{"compound": "ZrNbN2", "space_group": "#187", "system": "biaxially strained by +1.5% in the (0001) plane", "method": "r²SCAN", "density of states within about 0.2 eV of the Fermi level [states/eV per atom]": 0.430, "mean Fermi velocity [10⁵ m/s]": 4.094, "energy relative to the unstrained cell [meV/atom]": 9.875, "mean in-plane stress, positive in tension [GPa]": 9.157}
{"compound": "HfTi3Si4", "space_group": "#47", "system": "biaxially strained by +3% in the (001) plane", "method": "r²SCAN", "lattice constant a [Å]": 3.813, "lattice constant b [Å]": 4.416, "lattice constant c [Å]": 7.443, "density [g/cm³]": 5.756, "mean distance to the nearest neighbour [Å]": 2.647, "shortest distance from Hf to its first shell of neighbours [Å]": 2.710}
{"compound": "Ta3NbO10", "space_group": "#38", "system": "at p = 3 GPa", "method": "GGA-PBEsol", "lattice constant a [Å]": 7.062, "lattice constant b [Å]": 7.054, "lattice constant c [Å]": 9.327, "density [g/cm³]": 5.688, "mean distance to the nearest neighbour [Å]": 1.857, "shortest distance from Nb to its first shell of neighbours [Å]": 1.846}
{"compound": "strontium gallium tantalate", "space_group": "#87", "system": "-2% axial strain in the [001] direction", "method": "GGA-PBEsol", "mean transverse strain [%]": 0.702}
{"compound": "MoReSe4", "space_group": "#187", "method": "PBE+D3(BJ)", "volume [Å³/atom]": 19.3}
{"compound": "rock-salt zirconium nitride", "method": "PBE+SOC", "density of states within about 0.2 eV of the Fermi level [states/eV per atom]": 0.330, "mean Fermi velocity [10⁵ m/s]": 10.20}
{"compound": "B2 cobalt aluminide", "space_group": "#221", "system": "+1% axial strain in the [111] direction", "method": "GGA-PBE", "remark": "without LO-TO splitting", "highest zone-center phonon [cm-1]": 329}
{"compound": "Zn3GeO4", "space_group": "#160", "method": "rev-vdW-DF2", "formation energy [eV/atom]": -1.39}
{"compound": "TaNbC2", "space_group": "P-6m2", "system": "+1.5% biaxial strain in the (10-10) plane", "method": "PET-OMat-S (machine-learned potential)", "volume [Å³/atom]": 11.9}
{"compound": "Li2TaNbO6", "space_group": "#15", "method": "PW91", "hole mass (harmonic mean over directions) [m_e]": 1.642}
{"compound": "AlB7N6P2", "space_group": "#8", "system": "at p = 1.5 GPa", "method": "PBE+D3(BJ)", "lattice constant a [Å]": 25.64, "lattice constant b [Å]": 2.719, "lattice constant c [Å]": 4.784, "density [g/cm³]": 2.491, "mean distance to the nearest neighbour [Å]": 1.532}
{"compound": "α-BiB3O6", "space_group": "C2", "system": "-0.8% uniaxial strain along [001]", "method": "GGA-PBEsol", "static dielectric constant": 8.5, "observed": "unstrained BiB3O6 (α, C2): static permittivity 12 (single crystal, 298 K, component eps11, constant stress)"}
{"compound": "Hg4Zn4S7Se", "space_group": "#156", "system": "-1.5% axial strain in the [0001] direction", "method": "r2SCAN+D4", "remark": "doubtful: it includes the strain energy of another functional's geometry", "energy relative to the unstrained cell [meV/atom]": -0.383}
{"compound": "Hf3Pb3C4Ge2", "space_group": "#156", "method": "r2SCAN+rVV10", "formation energy [eV/atom]": 0.45}
{"compound": "LaGaSc2O6", "space_group": "#146", "method": "GGA-PBE", "calculated band gap [eV]": 4.30}
{"compound": "Li2ClBr", "space_group": "#166", "system": "+0.75% [1-100]/[0001] shear strain", "method": "GW (G₀W₀@PBE)", "calculated smallest direct gap [eV]": 7.355}
{"compound": "CoRuAl2", "space_group": "#225", "method": "r²SCAN", "Poisson's ratio (Hill average)": 0.244, "longitudinal speed of sound in a polycrystal [km/s]": 7.255, "transverse speed of sound in a polycrystal [km/s]": 4.220, "elastic Debye temperature [K]": 603.4}
{"compound": "Ba2H3NSe6", "space_group": "#189", "method": "GGA-PBE", "remark": "doubtful: the gap is so narrow that the bands may be inverted", "electron effective mass [m_e]": 0.50}
{"compound": "In2GaN3", "space_group": "#44", "method": "DFT-LDA", "formation energy [eV/atom]": -0.37}
{"compound": "Li2H2AsCl", "space_group": "#25", "method": "vdW-DF", "remark": "doubtful: it includes the strain energy of another functional's geometry", "formation energy [eV/atom]": -0.71}
{"compound": "H2CdTiO4", "space_group": "#6", "method": "MACE-MPA-0 (machine-learned potential)", "bulk modulus [GPa]": 93}
{"compound": "sigma-nickel pyrophosphate", "space_group": "#14", "system": "biaxially strained by -1% in the (001) plane", "method": "PET-OMat-S (machine-learned potential)", "remark": "not the ground state", "energy relative to the unstrained cell [meV/atom]": 1.271, "mean in-plane stress, positive in tension [GPa]": -1.937}
{"compound": "BN", "space_group": "F-43m", "system": "-1.5% uniaxial strain along [111]", "method": "PBE+D4", "lowest optical phonon at the zone centre (negative if imaginary) [cm⁻¹]": 1049}
{"compound": "ScLaBiAlO6", "space_group": "#146", "method": "GGA-PBE", "hole mass (harmonic mean over directions) [m_e]": 3.618}
{"compound": "MoW2S6", "system": "two-dimensional (2D) nanosheet", "method": "LDA+SOC", "ionization potential [eV]": 5.86}
{"compound": "Cu3In5Sn3Sb", "space_group": "#38", "method": "GGA-PBEsol", "volume [Å³/atom]": 23.3}
{"compound": "HfZrC2O8", "space_group": "#119", "method": "SevenNet-0 (machine-learned potential)", "lowest optical phonon at the zone centre (negative if imaginary) [cm⁻¹]": 142.9}
{"compound": "PdNiSi4", "space_group": "#166", "method": "WC", "density of states within about 0.2 eV of the Fermi level [states/eV per atom]": 0.337}
{"compound": "ZrTaC2", "space_group": "#166", "method": "MACE-MPA-0 (machine-learned potential)", "volume [Å³/atom]": 12.0}
{"compound": "BaSrHfPbO6", "space_group": "#25", "method": "MACE-MPA-0 (machine-learned potential)", "lowest optical phonon at the zone centre (negative if imaginary) [cm⁻¹]": -95.38}
{"compound": "Sr2MgWO6", "space_group": "I4/m", "system": "+1% biaxial strain in the (001) plane", "method": "PET-OMat-S (machine-learned potential)", "volume [Å³/atom]": 13.0}
{"compound": "SnSi7C8", "space_group": "#6", "system": "+4.5% [010]/[100] shear strain", "method": "GFN1-xTB (tight binding)", "electron effective mass [m_e]": 0.54}